Computed values

Compound  Space group  Case  Method  Remark  Result
α-cristobalite SiO₂(101) at a hydroxyl coverage of 4.9 nm⁻² (one OH per silanol Si)  -  reaction O-ZnMe* + NH3 → O-Zn(NH2)* + CH4 (co-reactant's ligand exchange; following O-H* + ZnMe2 → O-ZnMe* + CH4; the grafted Zn is bonded to one O of the surface), 1.63 nm² surface cell  transition-state theory on HSE06-D3(BJ)//r²SCAN+rVV10  r2SCAN+rVV10 missed its lab check on barriers  log10 of the rate constant (s⁻¹) for reaction from the adsorbed state at 400 °C 4.8
W–O bond cleavage in WO₂(OH)-OWO₂OH (a cluster model of WO₃) by H₃PO₄ in aqueous solution  -  1 M etchant, 3 more waters treated explicitly, bond from the metal to the incoming group forms first  B3LYP-D4/C-PCM  this method missed its lab check; the metal has fewer neighbors than in many solids, so may react far more easily than its film; the metal may hold too few waters; ωB97M-V's barriers on metals are below measured ones; forms with a further bridge, which can be much lower, were left out  Gibbs free energy increase at 25 °C between the two points that define the ωB97M-V barrier 40.4 kJ/mol
fourth transition state in the aqueous cleavage of the Si-Si bond of SiF3-Si(SiH3)2GeH3 (a cluster model of SiGe) by HF2⁻  -  3 further explicit waters, etchant at 1 mol/L, associative path; at this point: H transfer  B3LYP-D4/C-PCM  -  Si–Si distance to the leaving group 5.321 angstrom; magnitude of the imaginary vibrational frequency 663 cm-1
amorphous In-Ga-Zn oxide (In:Ga:Zn = 2:1:2)  -  In atom (bonded to 5 O; 2.76 Å from the defect) at interstitial H (charge +1; as a hydroxyl; nearest metals Zn at 2.5 Å, In at 2.7 Å, Zn at 2.7 Å, In at 2.8 Å and In at 3.5 Å)  HSE06 on r²SCAN geometries  such values missed their lab check, which had only other elements; a learned potential made the glass; includes a lasting rearrangement of the glass  ¹¹⁵In C_Q -76 MHz
the aqueous cleavage of the Si-N bond of SiCl(OH)2-NHSiH3 (a cluster model of nitride with leftover Cl) by HF2⁻ with NH4⁺  -  3 further explicit waters, etchant at 1 mol/L, its parts already together, associative path  ωB97M-V/SMD//B3LYP-D4  this method missed its lab check  ΔEel(separated reactants → reactant complex) -47.2 kJ/mol; ΔE_elec of TS1 (Si–F formation, H transfer) vs. separated reactants -28.6 kJ/mol; electronic energy of the first intermediate (adduct) relative to the separated reactants -67.9 kJ/mol; electronic energy of the transition state involving 2 hydrogen transfers (TS2) referenced to the infinitely separated reactants -52.2 kJ/mol; electronic energy of the second intermediate (adduct) relative to the isolated reactants -86.8 kJ/mol; relative electronic energy of TS3 (Si-N scission, separated reactants set to zero) -72.4 kJ/mol
BPSG with an atomic ratio B:P:Si = 3:2:14 (modeled as Si₂₈B₆P₄O₇₅)  -  reaction B-O + HBr → B-Br + H-O of one molecule with one B-O bond, single bond site chosen for a low-lying transition state (B–O, 1.37 Å), B attacked with 3 O bonded, O leaving with 1 B and 1 Si bonded at 118° to the bond, at the transition state  r²SCAN+rVV10  the glass is a bond-switching model; the attacked bond doesn't fully break  partial-Hessian imaginary frequency (remaining host atoms fixed) 304 cm-1; interatomic distance from the attacked B center to the leaving-group O 1.52 angstrom; B–Br distance (attacked atom to the molecule's Br) 2.50 angstrom; distance between the Br of the molecule and the transferred H 1.95 angstrom; d(O_leaving–H_transferred) 1.06 angstrom
alpha-phase Al₂O₃ with a clean exposed (1-102) plane  -  ordered monolayer of the thiol C8H18S (R-SH → RS* + H*, R = octyl, H* on a surface anion), Γ = 2.74 molecules nm⁻², 2/cell  rev-vdW-DF2  -  number of gauche dihedrals in the tail chains 0 per cell; average number of bonds formed with the substrate 1 per molecule; average S–Al bond length (molecule–surface) 2.30 angstrom
one additional O atom incorporated in an amorphous Mo₃₆Si₁₈N₄₆ matrix  -  in one cell, at the most stable site, with nearby atoms Si 1.67, Mo 2.14, Mo 2.16, Mo 2.46 Å away, without zero-point energy  PBEsol on rescaled r²SCAN geometries  not checked against measurements; a most stable site has a host atom moved to another place, and a lower one may have been missed; a learned potential made the glass  energy of solution per solute atom at the most favorable site with respect to gas-phase triplet O₂ -3.43 eV
Ge4Se3S  P-1  W on Ge's site, an ordered alloy, on the 2i site with 1 S + 2 Se neighbours at a mean 2.53 Å  DD-RSH-CAM  -  nearest-neighbour W–S distance, charge state -2 2.46 angstrom; Δr(W) from the lattice site, q = -2 0.84 angstrom
gallium phosphide (GaP)  -  Ta substituting for Ga, overall spin moment 2 μB when the defect charge is 0, 1 μB when it is -1  HISS  the spin is unsure; one charge would lose its carrier to a band; such barriers missed their lab check, and real ones can be far lower  electron capture barrier Eb (classical, CCD, initial charge state q = 0) 0.02 eV; Marcus barrier height for electron trapping at the defect with charge 0 0.02 eV
C  Fd-3m  Mg on C's site next to a vacancy of C, net spin 1 μB at charge +1 and 0 μB at charge 0  HISS  the spin is unsure; may be a broken-symmetry spin state  mass-weighted displacement ΔQ between charge states +1 and 0 0.38 amu^½ Å; largest single-atom relaxation between charge states +1 and 0 0.05 angstrom
intermediate of the gas-phase ligand exchange Ru(CH2CHCH2)2(cod) + Al(CH3)3 → Ru(CH2CHCH2)(CH3)(cod) + Al(CH2CHCH2)(CH3)2  -  singlet, with both the old and the new bonds; cod: 1,5-cyclooctadiene  PW6B95-D3(BJ)//ωB97X-D3(BJ)  not checked against measurements  relative enthalpy at 298 K (vs. separated reactants) 36.8 kJ/mol
monoclinic zirconia  -  complex of Ga substituting for Zr and an O vacancy defect, charge 0, spin 1/2, on the O site with 3 Zr at a mean 2.09 Å, about C1 symmetry, nucleus: Zr with 6 O at 2.04 to 2.28 Å, 3.48 Å from the atom with the most spin  r²SCAN on HSE06 geometries  this charge is never the stable one  Voronoi spin population of the atom 0.217 electrons
ligand redistribution SiBr(CH₃)₃(g) + Al(CH₃)₃(g) → Si(CH₃)₄(g) + Al(CH₃)₂Br(g)  -  -  ωB97M-V//ωB97X-D3(BJ)  not checked against measurements  enthalpic barrier at 298 K from infinitely separated reactants along the singlet reaction path 88.3 kJ/mol
glassy As₂Se₃  -  reaction Se-Se + H2O → Se-OH + H-Se of one molecule with one Se-Se bond, at one typical 2.36 Å bond, attacked Se bonded to 1 Se and 1 As, leaving Se bonded to 1 Se and 1 As at 108° to the bond  PBE0-D3(BJ) on r²SCAN+rVV10 geometries  not checked against measurements; a learned potential made the glass  pre-reaction complex (PRC) formation energy from the free gas molecule and the empty glass host -0.35 eV
normal As–As bond plus one extra H atom near the interface of Al₂O₃ with As-terminated GaAs(001)  -  at a depth of 1.0 Å in GaAs, measured from interface 1 between its upper As-terminated (001) face and Al₂O₃  hybrid DFT (HSE06)  one site in one model  total spin magnetization in charge state 0 1 μB; shortest interatomic distance from the H atom to a bonded neighbour, As, charge state 0 1.556 angstrom; IAO atomic charge of H for the defect in charge state 0 -0.02 e; peak single-atom spin from Hirshfeld population analysis, on As, in the 0 charge state 0.56 μB
SiHCl₃ adsorbate on CoSi₂(111) (Si termination) precovered with diisopropylacetamidinate at 1.3 nm⁻²  -  1.49 nm² cell, iPr-amd: N,N'-diisopropylacetamidinate  optB88-vdW//rev-vdW-DF2  the same calculation in rev-vdW-DF2 missed its lab check on clean surfaces; the clean surface's cell may differ in width  ΔΔE_ads vs. clean surface (positive = weaker binding) -0.08 eV
silicon (Si)  -  complex of substitutional Au and substitutional N, overall spin moment 2 μB when the defect charge is 0, 1 μB when it is -1  DFT (r2SCAN)  the spin is unsure; from an extrapolated curve; such values missed their lab check  structural relaxation energy of the q = -1 state from the atomic positions of the q = 0 state 0.13 eV; S (q = -1, from the q = 0 geometry) 8.6
gaseous As(NH2)2  -  name: diamidoarsenic  G0W0@ωB97X-D3(BJ)//ωB97X-D3(BJ)  not checked against measurements  binding energy of occupied level 7, counted from the highest, with levels of like energy grouped 13.7 eV; binding energy of occupied level 8, counted from the highest, with levels of like energy grouped 16.5 eV; binding energy of occupied level 9, counted from the highest, with levels of like energy grouped 16.9 eV; binding energy of occupied level 10, counted from the highest, with levels of like energy grouped 18.6 eV; binding energy of occupied level 11, counted from the highest, with levels of like energy grouped 19.2 eV; binding energy of occupied level 12, counted from the highest, with levels of like energy grouped 26.4 eV
ZnMe2 adsorbed on bare monoclinic HfO2(-111)  -  adsorbed without dissociation, 0.76/nm²  r²SCAN+rVV10  not checked against measurements  adsorption energy, negative when adsorption is favourable -1.27 eV
amorphous phase of In-Ga-Zn-O with 2:3:1 cation stoichiometry  -  Ga atom (neighbours O at 1.82, 1.85, 1.88 and 1.88 Å; nearest metal Ga at 3.06 Å; 2.41 Å from the defect) at interstitial H (charge +1; as a hydroxyl; nearest metals Ga at 2.4 Å, Ga at 2.6 Å, In at 2.7 Å, Ga at 2.8 Å and Ga at 3.0 Å)  LAK ΔSCF on r²SCAN geometries  not checked against measurements; a learned potential made the glass; without the cell's charged background, about 0.2 eV higher per unit of positive charge  XPS chemical shift ΔEb of the Ga 2p level relative to its mean in the defect-free film 0.40 eV
amorphous indium-zinc oxide (1:5 In:Zn)  -  Zn atom (neighbours O at 1.95, 1.96, 2.05, 2.12 and 2.45 Å; nearest metal Zn at 2.87 Å; 5.66 Å from the defect) at an O vacancy holding one H (charge 0; as H on metal; the missing O was bonded to 3 In; nearest metals In at 2.1 Å, In at 2.2 Å, In at 2.8 Å, In at 3.5 Å and Zn at 3.6 Å)  HSE06 on r²SCAN geometries  not checked against measurements; a learned potential made the glass; it may ionize in a larger cell; the isotropic part lacks core polarization; this form is never the stable one in HSE06  Fermi contact term a_iso for ⁶⁷Zn 7.5 MHz; zinc-67 principal hyperfine parameter A of smallest magnitude 6.8 MHz; intermediate-magnitude ⁶⁷Zn A-tensor principal component 7.0 MHz; zinc-67 principal hyperfine parameter A of largest magnitude 8.6 MHz
Sb on Si's site near the interface of SiO2 on Si(001) (model 3)  -  1.2 Å into the amorphous SiO2 from interface 2, at a site bonded to 4 O  HISS  one site in one model; includes a wider rearrangement of the stack; not converged with the cell's size; the same calculation in HSE06 missed its lab check  U_eff = E(q+1) + E(q−1) − 2E(q) at q = 0 0.47 eV
amorphous phase of In-Ga-Zn-O with 10:1:1 cation stoichiometry  -  O atom (neighbours In at 2.01 Å (which has 5 O), In at 2.08 Å (6 O); 3.85 Å from the defect) at an O vacancy (charge +2; the missing O was bonded to 2 In and 1 Ga; nearest metals Ga at 1.3 Å, In at 2.4 Å, In at 2.5 Å, Zn at 2.9 Å and In at 3.3 Å)  DFT (r2SCAN)  such values missed their lab check; a learned potential made the glass; includes a lasting rearrangement of the glass  ¹⁷O QCC (C_Q) -5.32 MHz; asymmetry ηQ of the quadrupole coupling tensor 0.84